S2Se4W2Zr [P-3m1, trigonal] was studied in r2SCAN+rVV10 (remark: without LO-TO splitting), where its top zone-centre optical mode equals 340 1/cm.